{"formula": "Si", "case": "substitutional Ag (AgSi)", "xc": "HSE06 hybrid DFT", "r_min(Ag–Si), charge state q = +1 [Å]": 2.42, "Ag displacement from the ideal lattice site, charge state +1 [Å]": 0.19, "r_min(Ag–Si), charge state q = 0 [Å]": 2.40, "Ag displacement from the ideal lattice site, charge state 0 [Å]": 0.13, "r_min(Ag–Si), charge state q = -1 [Å]": 2.38, "Ag displacement from the ideal lattice site, charge state -1 [Å]": 0.08}